Computed values

With rev-vdW-DF2, we obtain for the elementary step CH3C* + * → CH3* + C* on Rh(211) (remark: this method missed its lab check) an intrinsic activation energy of the surface step, from the adsorbed reactant of 1.26 eV.

Calculations on the reaction Ta((CH3)3CN)(N(CH3)2)(NH)* → Ta((CH3)3CN)(NH)* + N(CH3)2* on N-terminated ε-TaN(10-11) with RPBE//rev-vdW-DF2 (remark: the saddle has no imaginary mode on a rigid slab; the barrier may be too low, as DFT didn't follow the whole path) yield an intrinsic activation energy of the surface step, from the adsorbed reactant of 1.21 eV.

Calculations on the reaction AlH(CH3)Cl* → AlH(CH3)* + Cl* on Al-terminated θ-CuAl2(001) with optB88-vdW//rev-vdW-DF2 (remark: the same calculation in rev-vdW-DF2 missed its lab check) yield an intrinsic activation energy of the surface step, from the adsorbed reactant of 0.22 eV and a transition-state energy relative to the gas-phase reactant of -1.56 eV.

Calculations on the reaction cyclo[CH(CH(CH3)2)CH2CH2CH(CH3)CH2CH2]* → cyclo[C(CH(CH3)2)CH2CH2CH(CH3)CH2CH2]* + H* on Ru(10-15) with r²SCAN+rVV10//rev-vdW-DF2 (remark: the same calculation in rev-vdW-DF2 missed its lab check) yield an intrinsic activation energy of the surface step, from the adsorbed reactant of 0.71 eV and a transition-state energy relative to the gas-phase reactant of -0.99 eV.